Relaxed structures from a DFT study of Au on Al's site in Ga3AlP4 (P-43m)

They can include metastable forms and reference structures, such as a clean host or a free molecule. Learned potentials proposed many of the starting structures, and made any amorphous part.

A periodic cell (Al5AuGa18P24, charge -1, atomic moments summing to 0.6 μB), relaxed in r2SCAN:
48
Lattice="-5.4595 -5.4595 5.4595 -5.4595 5.4595 5.4595 -5.4595 0 -10.9189" pbc="T T T"
Ga -8.156 -0.038 -8.193
P -6.822 1.349 -6.809
Ga -8.23 2.72 -5.489
Ga -8.246 -2.739 -5.432
Al -5.464 -0.005 -5.443
P -6.835 -1.368 -4.078
P -9.576 1.362 -4.082
P -9.623 -4.048 -4.046
P -12.264 4.036 -4.028
Ga -10.943 -2.695 -2.698
Ga -5.454 -2.72 -2.713
Ga -8.197 0.008 -2.726
Ga -2.672 0.021 -2.722
Ga -10.976 2.669 -2.676
P -6.852 -4.086 -1.373
P -4.058 -1.366 -1.374
P -6.816 1.369 -1.371
P -9.573 -1.329 -1.33
P -12.349 1.316 -1.312
P -9.583 4.07 -1.348
Ga -8.193 -2.711 0.003
Al -10.96 -0.002 0.037
Al -5.432 0.004 -0.034
Ga -8.193 2.727 0.002
P -6.822 -1.324 1.332
P -4.04 1.328 1.319
P -9.552 -4.087 1.369
P -12.332 -1.366 1.37
P -9.576 1.369 1.368
P -6.805 4.081 1.352
Ga -10.936 -2.715 2.72
Ga -5.461 -2.689 2.698
Ga -13.719 0.01 2.723
Ga -8.196 0.009 2.727
Ga -5.415 2.676 2.682
P -4.116 4.029 4.04
P -6.785 -4.023 4.05
P -4.1 -1.355 4.096
P -9.569 -1.346 4.082
P -6.813 1.362 4.083
Ga -8.161 -2.722 5.421
Al -10.932 0.017 5.447
Au -5.472 5.427 5.446
Al -5.464 -0.01 5.459
Ga -8.154 2.726 5.484
P -6.835 -1.351 6.821
P -9.567 1.361 6.818
Ga -8.239 -0.04 8.197

A periodic cell (Al5AuGa18P24, charge +2, net moment 2 μB), relaxed in HSE06:
48
Lattice="-5.4595 -5.4595 5.4595 -5.4595 5.4595 5.4595 -5.4595 0 -10.9189" pbc="T T T"
P -6.803 1.347 -6.833
P -9.503 4.045 -6.832
Ga -8.138 -2.672 -5.517
Al -5.437 -0.004 -5.448
Ga -8.155 2.684 -5.425
Au -10.923 5.439 -5.445
P -9.526 -4.018 -4.13
P -6.817 -1.352 -4.092
P -9.55 1.347 -4.1
P -4.08 1.366 -4.067
Ga -10.879 2.725 -2.751
Ga -10.957 -2.709 -2.73
Ga -8.182 -0.006 -2.722
Ga -2.744 -0.05 -2.705
Ga -5.472 2.719 -2.721
P -6.857 -4.092 -1.394
P -9.547 -1.374 -1.37
P -4.132 -1.374 -1.355
P -12.282 1.373 -1.382
P -6.829 1.361 -1.354
P -9.561 4.101 -1.377
Ga -8.199 -2.746 -0.001
Al -10.915 0.001 -0.016
Al -5.485 -0.007 0.014
Ga -8.2 2.722 -0.006
P -12.267 -1.37 1.347
P -6.847 -1.384 1.378
P -1.457 -1.417 1.364
P -9.562 1.362 1.353
P -4.12 1.369 1.377
P -6.839 4.098 1.37
Ga -5.433 -2.717 2.736
Ga -13.652 -0.046 2.7
Ga -8.215 -0.01 2.72
Ga -2.752 0.031 2.733
Ga -10.928 2.717 2.715
Ga -5.521 2.718 2.739
P -6.869 -4.039 4.137
P -9.579 -1.358 4.091
P -4.103 -1.349 4.094
P -6.849 1.345 4.094
Al -10.962 -0.007 5.443
Ga -8.247 2.679 5.417
Ga -8.251 -2.678 5.517
Al -5.471 0.008 5.46
P -6.835 -1.347 6.83
P -9.597 1.344 6.832
Ga -8.188 0.032 8.182

A periodic cell (Al5AuGa18P24, charge +1, net moment 1 μB), relaxed in HSE06:
48
Lattice="-5.4595 -5.4595 5.4595 -5.4595 5.4595 5.4595 -5.4595 0 -10.9189" pbc="T T T"
P -6.846 1.378 -6.806
Ga -8.195 -2.769 -5.484
Al -5.479 -0.001 -5.455
Ga -8.181 2.791 -5.455
P -9.525 -4.166 -4.07
P -6.854 -1.379 -4.11
P -9.56 1.417 -4.111
Ga -13.531 0.036 -2.839
Ga -8.201 0.016 -2.75
Ga -2.776 -0.044 -2.771
Ga -10.934 -2.775 -2.746
Ga -5.474 -2.731 -2.741
Ga -10.905 2.801 -2.746
P -14.879 -1.262 -1.479
P -6.819 -4.087 -1.356
P -9.555 -1.379 -1.394
P -4.131 -1.356 -1.371
P -12.255 1.387 -1.395
P -6.824 1.359 -1.369
P -9.552 4.106 -1.342
Ga -8.192 -2.722 -0.001
Al -10.902 0.006 -0.017
Al -5.481 0 0.017
Ga -8.189 2.714 -0.001
P -6.827 4.11 1.341
P -9.565 -4.088 1.355
P -12.251 -1.353 1.368
P -6.827 -1.386 1.397
P -9.554 1.36 1.369
P -4.13 1.385 1.388
P -1.498 -1.252 1.476
Ga -5.444 -2.778 2.747
Ga -10.908 -2.729 2.738
Ga -8.18 0.015 2.748
Ga -5.474 2.798 2.737
Ga -13.605 -0.045 2.769
Ga -2.847 0.044 2.834
P -6.866 -4.166 4.076
P -9.531 -1.374 4.108
P -4.149 -1.394 4.145
P -6.819 1.418 4.108
Ga -8.19 -2.764 5.478
Al -10.901 0.005 5.454
Al -5.46 0.037 5.458
Ga -8.192 2.795 5.452
Au -5.456 5.277 5.452
P -6.769 -1.395 6.768
P -9.53 1.38 6.81

A periodic cell (Al5AuGa18P24, net moment 2 μB), relaxed in HSE06:
48
Lattice="-5.4595 -5.4595 5.4595 -5.4595 5.4595 5.4595 -5.4595 0 -10.9189" pbc="T T T"
P -6.816 1.356 -6.827
Ga -8.187 -2.737 -5.475
Al -5.453 0.001 -5.458
Ga -8.164 2.745 -5.478
P -9.536 -4.089 -4.093
P -6.832 -1.361 -4.102
P -9.555 1.4 -4.11
Ga -13.595 0.004 -2.777
Ga -10.928 -2.743 -2.746
Ga -5.465 -2.726 -2.736
Ga -8.198 0.016 -2.745
Ga -2.737 -0.014 -2.725
Ga -10.924 2.765 -2.742
P -6.833 -4.087 -1.372
P -14.909 -1.351 -1.439
P -9.552 -1.363 -1.377
P -4.114 -1.362 -1.364
P -12.273 1.373 -1.378
P -6.826 1.365 -1.366
P -9.55 4.101 -1.362
Ga -8.192 -2.722 -0.001
Al -10.915 0.006 -0.007
Al -5.467 0.004 0.007
Ga -8.189 2.728 -0.001
P -9.55 -4.088 1.371
P -12.267 -1.361 1.363
P -6.83 -1.366 1.378
P -1.466 -1.342 1.434
P -9.553 1.366 1.365
P -4.109 1.371 1.374
P -6.83 4.103 1.362
Ga -10.916 -2.725 2.734
Ga -5.452 -2.744 2.746
Ga -13.644 -0.015 2.723
Ga -8.184 0.017 2.744
Ga -5.455 2.763 2.735
Ga -2.782 0.007 2.773
P -6.853 -4.086 4.095
P -9.552 -1.357 4.102
P -4.122 -1.367 4.123
P -6.824 1.4 4.107
Au -5.457 5.324 5.447
Ga -8.197 -2.733 5.471
Al -10.928 0.005 5.458
Al -5.461 0.02 5.458
Ga -8.211 2.748 5.474
P -6.797 -1.368 6.792
P -9.561 1.358 6.828

A periodic cell (Al5AuGa18P24, charge -1, net moment 1 μB), relaxed in HSE06:
48
Lattice="-5.4595 -5.4595 5.4595 -5.4595 5.4595 5.4595 -5.4595 0 -10.9189" pbc="T T T"
P -6.878 -1.317 -9.49
P -9.586 -1.392 -6.789
P -6.842 1.37 -6.826
Al -10.916 0.011 -5.457
Al -5.478 0.011 -5.475
Ga -8.192 2.778 -5.484
Ga -8.208 -2.771 -5.434
P -12.246 -1.393 -4.128
P -6.833 -1.356 -4.101
P -9.56 1.405 -4.105
P -9.5 -4.134 -4.026
Ga -13.593 -0.018 -2.767
Ga -2.766 0.021 -2.775
Ga -10.894 -2.763 -2.741
Ga -5.464 -2.71 -2.721
Ga -8.197 0.027 -2.746
Ga -10.938 2.774 -2.732
P -14.948 -1.321 -1.424
P -9.555 -1.345 -1.37
P -4.096 -1.346 -1.371
P -12.272 1.369 -1.366
P -6.819 1.378 -1.371
P -9.546 4.107 -1.352
P -6.796 -4.072 -1.325
Ga -8.188 -2.697 0.002
Al -10.914 0.015 0.007
Al -5.46 0.012 -0.001
Ga -8.187 2.734 0.002
P -9.58 -4.073 1.33
P -12.275 -1.346 1.375
P -6.819 -1.345 1.376
P -9.553 1.379 1.378
P -4.101 1.367 1.367
P -6.827 4.106 1.359
Ga -5.482 -2.765 2.747
Ga -10.91 -2.709 2.726
Ga -5.431 2.773 2.734
Ga -13.607 0.018 2.778
Ga -8.177 0.028 2.751
Ga -2.779 -0.016 2.769
P -6.882 -4.13 4.035
P -9.547 -1.35 4.106
P -6.81 1.406 4.109
Ga -8.171 -2.764 5.433
Al -10.899 0.014 5.482
Ga -8.177 2.779 5.488
Au -5.455 5.453 5.456
P -9.531 1.372 6.833

A periodic cell (Al5AuGa18P24, charge -2), relaxed in HSE06:
48
Lattice="-5.4595 -5.4595 5.4595 -5.4595 5.4595 5.4595 -5.4595 0 -10.9189" pbc="T T T"
P -6.798 1.344 -6.863
P -9.563 -1.368 -6.813
Al -10.908 0.004 -5.468
Al -5.435 0.014 -5.5
Ga -8.181 2.728 -5.53
Ga -8.194 -2.727 -5.424
P -9.526 -4.062 -4.079
P -6.79 -1.322 -4.107
P -9.551 1.391 -4.11
P -12.292 4.07 -4.081
Ga -10.871 -2.727 -2.751
Ga -5.451 -2.701 -2.724
Ga -13.644 -0.054 -2.724
Ga -8.191 0.022 -2.749
Ga -2.705 0.058 -2.733
Ga -10.971 2.724 -2.735
P -4.061 -1.357 -1.377
P -6.814 1.387 -1.385
P -9.542 4.093 -1.394
P -6.802 -4.079 -1.345
P -9.556 -1.319 -1.349
P -12.297 1.345 -1.34
Ga -8.18 -2.694 -0.009
Al -10.93 0.015 0.023
Al -5.435 0.015 -0.04
Ga -8.181 2.752 -0.008
P -9.558 -4.076 1.331
P -6.808 -1.316 1.333
P -4.066 1.344 1.322
P -12.301 -1.359 1.358
P -9.548 1.385 1.368
P -6.817 4.092 1.375
Ga -10.911 -2.7 2.708
Ga -5.488 -2.724 2.73
Ga -2.716 -0.054 2.704
Ga -8.17 0.025 2.734
Ga -13.654 0.058 2.714
Ga -5.389 2.725 2.718
P -6.832 -4.06 4.058
P -9.568 -1.325 4.091
P -6.807 1.392 4.095
Ga -8.164 -2.729 5.406
Al -10.922 0.013 5.483
Ga -8.18 2.73 5.511
P -6.795 -1.368 6.794
P -9.56 1.346 6.846
P -9.526 -1.388 9.523
Au -10.91 0 10.907

A periodic cell (Al5AuGa18P24, charge +4), relaxed in HSE06:
48
Lattice="-5.4595 -5.4595 5.4595 -5.4595 5.4595 5.4595 -5.4595 0 -10.9189" pbc="T T T"
P -6.838 1.364 -6.811
Ga -8.15 -2.709 -5.534
Al -5.473 -0.016 -5.439
Ga -8.183 2.718 -5.388
P -9.514 -4.104 -4.079
P -6.845 -1.386 -4.091
P -9.554 1.337 -4.104
P -4.099 1.362 -4.096
Ga -2.791 -0.089 -2.775
Ga -10.983 -2.724 -2.716
Ga -8.18 -0.019 -2.724
Ga -10.829 2.73 -2.737
Ga -5.467 2.694 -2.726
P -6.837 -4.097 -1.386
P -14.988 -1.359 -1.386
P -9.537 -1.4 -1.387
P -4.15 -1.366 -1.366
P -12.27 1.372 -1.396
P -6.83 1.351 -1.365
P -9.563 4.106 -1.347
Ga -8.198 -2.765 -0.011
Al -10.898 -0.012 -0.032
Al -5.501 -0.011 0.014
Au -0.015 0.011 0.002
Ga -8.2 2.696 -0.013
P -12.248 -1.365 1.347
P -6.837 4.106 1.328
P -6.854 -1.402 1.369
P -1.427 -1.38 1.389
P -9.558 1.352 1.351
P -4.132 1.376 1.384
Ga -5.415 -2.723 2.695
Ga -8.214 -0.026 2.705
Ga -10.93 2.695 2.704
Ga -5.572 2.732 2.718
Ga -13.603 -0.092 2.756
Ga -2.777 0.063 2.757
P -6.881 -4.102 4.06
P -9.554 -1.391 4.069
P -4.108 -1.378 4.088
P -6.845 1.337 4.087
Al -10.922 -0.019 5.419
Ga -8.213 2.72 5.37
Ga -8.242 -2.713 5.514
Al -5.47 -0.002 5.452
P -6.835 -1.374 6.818
P -9.566 1.363 6.796
Ga -8.162 0.069 8.14

A periodic cell (Al5AuGa18P24, charge +3, net moment 1 μB), relaxed in HSE06:
48
Lattice="-5.4595 -5.4595 5.4595 -5.4595 5.4595 5.4595 -5.4595 0 -10.9189" pbc="T T T"
P -6.827 1.371 -6.806
Ga -8.159 -2.713 -5.519
Al -5.465 -0.006 -5.435
Ga -8.162 2.737 -5.405
P -9.521 -4.095 -4.084
P -6.846 -1.375 -4.091
P -9.554 1.38 -4.101
Ga -10.967 -2.732 -2.725
Ga -2.78 -0.068 -2.75
Ga -8.187 0.003 -2.729
Ga -5.464 2.718 -2.713
Ga -10.854 2.766 -2.741
P -6.841 -4.08 -1.378
P -9.542 -1.381 -1.384
P -4.147 -1.356 -1.357
P -14.923 -1.324 -1.408
P -12.266 1.391 -1.397
P -6.83 1.361 -1.355
P -9.556 4.114 -1.344
Ga -8.198 -2.741 0.001
Al -10.902 0.006 -0.023
Al -5.493 0.003 0.028
Ga -8.193 2.715 0.001
P -9.555 -4.085 1.38
P -12.247 -1.354 1.361
P -6.846 -1.39 1.392
P -1.472 -1.319 1.419
P -9.558 1.362 1.359
P -4.13 1.389 1.397
P -6.831 4.12 1.35
Ga -5.424 -2.737 2.732
Ga -8.203 0.002 2.73
Ga -10.927 2.716 2.714
Ga -5.535 2.761 2.736
Ga -13.611 -0.07 2.753
Ga -2.804 0.067 2.796
P -6.886 -4.094 4.102
P -9.553 -1.365 4.091
P -4.124 -1.369 4.117
P -6.834 1.378 4.105
Al -10.926 0.002 5.437
Ga -8.217 2.744 5.405
Ga -8.239 -2.706 5.516
Al -5.465 0.025 5.463
Au -5.465 5.409 5.458
P -6.809 -1.366 6.805
P -9.561 1.375 6.814
Ga -8.125 0.064 8.122

A periodic cell (Al5AuGa18P24), relaxed in HSE06:
48
Lattice="-5.4595 -5.4595 5.4595 -5.4595 5.4595 5.4595 -5.4595 0 -10.9189" pbc="T T T"
P -6.872 1.385 -6.817
Al -5.508 -0.002 -5.482
Ga -8.203 2.818 -5.47
Ga -8.209 -2.807 -5.445
P -6.857 -1.379 -4.11
P -9.57 1.422 -4.116
P -4.147 1.376 -4.149
P -9.473 -4.221 -4.003
Ga -13.532 0.009 -2.827
Ga -8.21 0.019 -2.757
Ga -2.819 -0.024 -2.826
Ga -10.901 -2.803 -2.748
Ga -5.474 -2.726 -2.732
Ga -10.924 2.811 -2.747
P -9.559 -1.373 -1.389
P -4.122 -1.35 -1.376
P -12.255 1.381 -1.391
P -6.827 1.358 -1.377
P -9.549 4.104 -1.34
Ga -8.191 -2.715 -0.001
Al -10.903 0.008 -0.011
Al -5.478 0.003 0.01
Ga -8.19 2.712 -0.002
P -6.832 4.103 1.339
P -6.822 -1.376 1.39
P -12.257 -1.349 1.373
P -9.552 1.361 1.377
P -4.128 1.38 1.385
P -1.46 -1.231 1.459
Ga -5.478 -2.806 2.746
Ga -10.909 -2.725 2.73
Ga -5.453 2.811 2.741
Ga -13.56 -0.026 2.823
Ga -8.17 0.019 2.755
Ga -2.848 0.015 2.822
P -6.912 -4.219 4.007
P -9.528 -1.375 4.108
P -4.154 -1.428 4.15
P -12.236 1.376 4.148
P -6.809 1.423 4.112
Ga -8.175 -2.803 5.439
Al -10.875 0.001 5.481
Al -5.46 0.019 5.458
Ga -8.172 2.819 5.467
Au -5.459 5.441 5.457
P -6.765 -1.428 6.764
P -9.505 1.386 6.816
P -9.459 -1.235 9.459

A periodic cell (Al5AuGa18P24, charge +2, net moment 2 μB), relaxed in DD-RSH-CAM:
48
Lattice="-5.4595 -5.4595 5.4595 -5.4595 5.4595 5.4595 -5.4595 0 -10.9189" pbc="T T T"
P -6.798 1.343 -6.83
P -9.5 4.044 -6.836
Ga -8.136 -2.67 -5.518
Al -5.436 -0.005 -5.448
Ga -8.154 2.682 -5.426
Au -10.925 5.442 -5.445
P -9.522 -4.014 -4.126
P -6.813 -1.347 -4.094
P -9.553 1.344 -4.102
P -4.084 1.363 -4.071
Ga -10.957 -2.707 -2.728
Ga -2.745 -0.05 -2.706
Ga -8.183 -0.006 -2.721
Ga -10.879 2.723 -2.749
Ga -5.472 2.718 -2.721
P -6.854 -4.094 -1.391
P -9.549 -1.371 -1.365
P -4.135 -1.372 -1.351
P -12.279 1.369 -1.378
P -6.826 1.358 -1.35
P -9.563 4.104 -1.374
Ga -8.199 -2.746 -0.001
Al -10.916 0 -0.016
Al -5.483 -0.006 0.014
Ga -8.2 2.722 -0.006
P -12.264 -1.368 1.345
P -9.565 1.359 1.35
P -6.845 -1.38 1.373
P -1.46 -1.42 1.37
P -4.123 1.366 1.375
P -6.837 4.101 1.367
Ga -5.433 -2.715 2.734
Ga -13.651 -0.047 2.701
Ga -8.214 -0.01 2.719
Ga -2.754 0.03 2.735
Ga -10.928 2.717 2.715
Ga -5.521 2.717 2.738
P -6.873 -4.034 4.132
P -9.583 -1.354 4.092
P -4.108 -1.346 4.098
P -6.846 1.342 4.097
Al -10.963 -0.008 5.443
Ga -8.248 2.677 5.418
Ga -8.253 -2.676 5.517
Al -5.471 0.008 5.46
P -6.83 -1.344 6.825
P -9.602 1.339 6.83
Ga -8.187 0.031 8.18

A periodic cell (Al5AuGa18P24, charge +1, net moment 1 μB), relaxed in DD-RSH-CAM with forces of up to 0.16 eV/Å left:
48
Lattice="-5.4595 -5.4595 5.4595 -5.4595 5.4595 5.4595 -5.4595 0 -10.9189" pbc="T T T"
P -6.843 1.376 -6.802
Ga -8.194 -2.77 -5.484
Al -5.48 -0.002 -5.455
Ga -8.18 2.793 -5.455
P -9.521 -4.167 -4.067
P -6.852 -1.376 -4.112
P -9.563 1.417 -4.114
P -4.11 1.37 -4.11
Ga -13.522 0.037 -2.848
Ga -8.202 0.017 -2.752
Ga -2.78 -0.046 -2.774
Ga -10.934 -2.776 -2.744
Ga -5.474 -2.731 -2.742
Ga -10.905 2.802 -2.745
P -14.871 -1.26 -1.487
P -6.814 -4.088 -1.351
P -9.557 -1.376 -1.392
P -4.135 -1.354 -1.368
P -12.251 1.383 -1.393
P -6.821 1.354 -1.367
P -9.554 4.108 -1.338
Ga -8.192 -2.721 -0.002
Al -10.902 0.006 -0.017
Al -5.481 -0.001 0.017
Ga -8.188 2.713 -0.002
P -6.825 4.112 1.337
P -12.246 -1.35 1.365
P -6.825 -1.382 1.394
P -9.556 1.356 1.366
P -4.135 1.382 1.385
P -1.508 -1.252 1.485
Ga -5.445 -2.778 2.745
Ga -10.908 -2.729 2.739
Ga -8.178 0.016 2.75
Ga -5.473 2.8 2.737
Ga -13.602 -0.046 2.772
Ga -2.856 0.046 2.842
P -6.869 -4.166 4.073
P -9.533 -1.37 4.11
P -6.816 1.418 4.111
P -4.156 -1.395 4.153
Ga -8.191 -2.765 5.478
Al -10.901 0.004 5.455
Al -5.46 0.04 5.458
Ga -8.193 2.796 5.452
Au -5.457 5.271 5.454
P -6.761 -1.396 6.761
P -9.533 1.377 6.806

A periodic cell (Al5AuGa18P24, net moment 2 μB), relaxed in DD-RSH-CAM:
48
Lattice="-5.4595 -5.4595 5.4595 -5.4595 5.4595 5.4595 -5.4595 0 -10.9189" pbc="T T T"
P -6.81 1.352 -6.823
Ga -8.18 -2.73 -5.479
Al -5.45 -0.002 -5.465
Ga -8.17 2.741 -5.481
P -9.528 -4.088 -4.097
P -6.826 -1.351 -4.107
P -9.562 1.399 -4.107
Ga -13.585 0.006 -2.791
Ga -10.924 -2.744 -2.745
Ga -5.469 -2.723 -2.736
Ga -8.2 0.016 -2.744
Ga -2.742 -0.011 -2.729
Ga -10.935 2.764 -2.74
P -6.827 -4.09 -1.361
P -9.56 -1.359 -1.372
P -4.111 -1.364 -1.362
P -14.896 -1.345 -1.449
P -12.27 1.361 -1.371
P -6.82 1.363 -1.366
P -9.551 4.098 -1.364
Ga -8.191 -2.718 -0.001
Al -10.916 0.004 -0.001
Al -5.466 0 -0.001
Ga -8.188 2.727 0
P -9.558 -4.091 1.359
P -12.27 -1.362 1.358
P -6.821 -1.362 1.374
P -1.478 -1.335 1.445
P -9.558 1.364 1.365
P -4.113 1.359 1.363
P -6.827 4.101 1.366
Ga -10.914 -2.722 2.732
Ga -5.456 -2.747 2.747
Ga -13.64 -0.014 2.727
Ga -8.181 0.016 2.743
Ga -5.442 2.761 2.734
Ga -2.795 0.011 2.787
P -6.859 -4.088 4.103
P -4.136 -1.368 4.132
P -9.561 -1.345 4.105
P -6.817 1.4 4.105
Au -5.455 5.312 5.45
Ga -8.206 -2.725 5.473
Al -10.933 0.004 5.466
Al -5.46 0.029 5.458
Ga -8.206 2.746 5.477
P -6.783 -1.369 6.782
P -9.567 1.355 6.824

A periodic cell (Al5AuGa18P24, charge -1, net moment 1 μB), relaxed in DD-RSH-CAM:
48
Lattice="-5.4595 -5.4595 5.4595 -5.4595 5.4595 5.4595 -5.4595 0 -10.9189" pbc="T T T"
P -6.888 -1.31 -9.483
P -9.597 -1.396 -6.779
P -6.835 1.365 -6.829
Al -10.915 0.016 -5.458
Al -5.476 0.006 -5.486
Ga -8.19 2.776 -5.492
Ga -8.202 -2.765 -5.429
P -12.234 -1.395 -4.139
P -6.822 -1.347 -4.104
P -9.567 1.412 -4.109
P -9.492 -4.134 -4.021
Ga -13.581 -0.02 -2.776
Ga -8.204 0.025 -2.751
Ga -2.772 0.02 -2.781
Ga -10.887 -2.76 -2.737
Ga -5.462 -2.712 -2.723
Ga -10.949 2.773 -2.731
P -14.94 -1.316 -1.43
P -9.56 -1.336 -1.359
P -4.098 -1.346 -1.37
P -12.272 1.362 -1.357
P -6.822 1.37 -1.373
P -9.547 4.101 -1.354
P -6.784 -4.076 -1.314
Ga -8.19 -2.701 0.002
Al -10.918 0.015 0.015
Al -5.459 0.013 -0.008
Ga -8.184 2.733 0.004
P -9.594 -4.079 1.321
P -12.278 -1.346 1.374
P -6.816 -1.339 1.364
P -9.551 1.371 1.377
P -4.103 1.362 1.358
P -6.822 4.105 1.361
Ga -5.488 -2.762 2.742
Ga -10.912 -2.71 2.728
Ga -5.421 2.773 2.734
Ga -13.601 0.019 2.787
Ga -8.17 0.025 2.755
Ga -2.792 -0.014 2.779
P -6.889 -4.13 4.03
P -9.554 -1.342 4.109
P -6.804 1.411 4.113
Ga -8.176 -2.76 5.429
Al -10.897 0.013 5.491
Ga -8.179 2.78 5.491
Au -5.456 5.456 5.457
P -9.534 1.369 6.835

A periodic cell (Al5AuGa18P24, charge -2), relaxed in DD-RSH-CAM:
48
Lattice="-5.4595 -5.4595 5.4595 -5.4595 5.4595 5.4595 -5.4595 0 -10.9189" pbc="T T T"
P -6.794 1.34 -6.863
P -9.567 -1.365 -6.809
Al -10.908 0.006 -5.468
Al -5.434 0.013 -5.503
Ga -8.178 2.725 -5.531
Ga -8.191 -2.722 -5.423
P -9.519 -4.055 -4.073
P -6.784 -1.316 -4.109
P -9.553 1.389 -4.112
P -12.298 4.063 -4.075
Ga -10.87 -2.722 -2.746
Ga -5.452 -2.701 -2.724
Ga -13.64 -0.055 -2.727
Ga -8.191 0.021 -2.749
Ga -2.709 0.059 -2.737
Ga -10.972 2.72 -2.731
P -4.061 -1.356 -1.377
P -6.812 1.383 -1.384
P -9.543 4.093 -1.393
P -6.798 -4.081 -1.34
P -9.558 -1.313 -1.343
P -12.295 1.34 -1.334
Ga -8.18 -2.694 -0.009
Al -10.931 0.015 0.027
Al -5.433 0.015 -0.044
Ga -8.182 2.749 -0.008
P -9.563 -4.078 1.326
P -6.806 -1.31 1.326
P -4.068 1.34 1.317
P -12.3 -1.358 1.358
P -9.55 1.382 1.367
P -6.816 4.092 1.374
Ga -10.91 -2.701 2.708
Ga -5.489 -2.719 2.725
Ga -2.72 -0.054 2.707
Ga -8.17 0.024 2.734
Ga -13.65 0.059 2.718
Ga -5.387 2.721 2.714
P -6.838 -4.053 4.051
P -9.573 -1.32 4.094
P -6.805 1.39 4.097
Ga -8.168 -2.724 5.405
Al -10.924 0.012 5.487
Ga -8.183 2.727 5.511
P -6.79 -1.365 6.79
P -9.564 1.342 6.846
P -9.52 -1.394 9.517
Au -10.91 0.001 10.908

A periodic cell (Al5AuGa18P24, charge +4), relaxed in DD-RSH-CAM:
48
Lattice="-5.4595 -5.4595 5.4595 -5.4595 5.4595 5.4595 -5.4595 0 -10.9189" pbc="T T T"
P -6.834 1.36 -6.809
Ga -8.148 -2.709 -5.533
Al -5.474 -0.017 -5.44
Ga -8.181 2.717 -5.389
P -9.507 -4.104 -4.074
P -6.842 -1.382 -4.092
P -9.557 1.334 -4.107
P -4.106 1.361 -4.102
Ga -2.796 -0.089 -2.779
Ga -10.981 -2.725 -2.716
Ga -8.18 -0.018 -2.724
Ga -10.83 2.73 -2.737
Ga -5.468 2.694 -2.726
P -14.985 -1.36 -1.387
P -9.539 -1.395 -1.383
P -4.154 -1.362 -1.362
P -6.828 1.349 -1.361
P -12.267 1.368 -1.392
P -9.566 4.11 -1.343
Ga -8.198 -2.766 -0.011
Al -10.898 -0.011 -0.032
Al -5.502 -0.011 0.015
Ga -8.2 2.697 -0.014
P -12.243 -1.361 1.343
P -9.56 1.349 1.347
P -6.834 4.11 1.325
P -6.853 -1.398 1.365
P -1.431 -1.381 1.39
P -4.135 1.372 1.381
Ga -5.417 -2.724 2.695
Ga -8.213 -0.026 2.705
Ga -10.93 2.695 2.704
Ga -5.57 2.732 2.717
Ga -13.598 -0.092 2.76
Ga -2.78 0.061 2.76
P -6.888 -4.102 4.055
P -9.558 -1.386 4.07
P -4.113 -1.378 4.093
P -6.842 1.334 4.09
P -12.29 1.361 4.079
Al -10.921 -0.02 5.419
Ga -8.215 2.718 5.37
Au -5.475 -5.446 5.462
Ga -8.244 -2.713 5.512
Al -5.47 -0.002 5.453
P -6.829 -1.374 6.813
P -9.57 1.359 6.793
Ga -8.159 0.067 8.138

A periodic cell (Al5AuGa18P24, charge +3, net moment 1 μB), relaxed in DD-RSH-CAM:
48
Lattice="-5.4595 -5.4595 5.4595 -5.4595 5.4595 5.4595 -5.4595 0 -10.9189" pbc="T T T"
P -6.823 1.368 -6.802
Ga -8.158 -2.713 -5.518
Al -5.466 -0.007 -5.435
Ga -8.162 2.737 -5.406
P -9.515 -4.095 -4.078
P -6.843 -1.37 -4.093
P -9.557 1.378 -4.104
P -4.102 1.373 -4.085
Ga -2.785 -0.069 -2.754
Ga -10.965 -2.733 -2.724
Ga -8.188 0.004 -2.729
Ga -5.464 2.718 -2.712
Ga -10.855 2.767 -2.741
P -6.835 -4.082 -1.373
P -9.544 -1.377 -1.38
P -4.152 -1.354 -1.354
P -14.92 -1.322 -1.412
P -12.262 1.387 -1.394
P -6.827 1.357 -1.351
P -9.558 4.116 -1.34
Ga -8.198 -2.741 0.001
Al -10.902 0.006 -0.024
Al -5.493 0.003 0.029
Ga -8.193 2.715 0.001
P -6.828 4.122 1.347
P -12.242 -1.351 1.357
P -6.845 -1.385 1.389
P -1.476 -1.319 1.425
P -9.56 1.359 1.355
P -4.134 1.385 1.394
Ga -5.426 -2.738 2.731
Ga -8.202 0.003 2.731
Ga -10.927 2.716 2.714
Ga -5.533 2.761 2.736
Ga -13.607 -0.071 2.757
Ga -2.808 0.067 2.801
P -6.892 -4.094 4.096
P -9.556 -1.361 4.093
P -4.13 -1.369 4.122
P -6.831 1.377 4.108
Al -10.925 0.001 5.437
Ga -8.218 2.744 5.406
Ga -8.239 -2.707 5.516
Al -5.465 0.026 5.463
Au -5.466 5.413 5.46
P -6.803 -1.366 6.8
P -9.565 1.371 6.811
Ga -8.12 0.063 8.117

A periodic cell (Al5AuGa18P24), relaxed in DD-RSH-CAM with forces of up to 0.11 eV/Å left:
48
Lattice="-5.4595 -5.4595 5.4595 -5.4595 5.4595 5.4595 -5.4595 0 -10.9189" pbc="T T T"
P -6.872 1.383 -6.813
Al -5.511 -0.003 -5.484
Ga -8.203 2.82 -5.47
Ga -8.208 -2.808 -5.446
P -4.154 1.375 -4.156
P -6.855 -1.376 -4.114
P -9.572 1.421 -4.119
P -9.466 -4.221 -3.997
Ga -13.523 0.009 -2.834
Ga -8.211 0.02 -2.758
Ga -2.826 -0.025 -2.833
Ga -10.9 -2.804 -2.746
Ga -5.474 -2.726 -2.734
Ga -10.924 2.812 -2.747
P -9.561 -1.369 -1.387
P -4.126 -1.347 -1.375
P -12.25 1.378 -1.389
P -6.824 1.354 -1.375
P -9.551 4.106 -1.335
Ga -8.192 -2.713 -0.001
Al -10.903 0.008 -0.011
Al -5.478 0.002 0.01
Ga -8.19 2.71 -0.002
P -6.829 4.106 1.335
P -6.82 -1.372 1.388
P -12.252 -1.346 1.372
P -9.554 1.357 1.376
P -4.133 1.377 1.382
P -1.467 -1.231 1.467
Ga -5.478 -2.807 2.744
Ga -10.908 -2.725 2.732
Ga -5.453 2.812 2.741
Ga -13.553 -0.027 2.831
Ga -8.17 0.019 2.757
Ga -2.856 0.016 2.829
P -6.919 -4.219 4
P -9.53 -1.372 4.112
P -6.806 1.422 4.115
P -4.161 -1.43 4.156
P -12.229 1.376 4.156
Ga -8.176 -2.804 5.438
Al -10.872 0.001 5.484
Al -5.46 0.021 5.458
Ga -8.173 2.821 5.466
Au -5.46 5.439 5.458
P -6.758 -1.43 6.757
P -9.505 1.384 6.814
P -9.452 -1.235 9.452
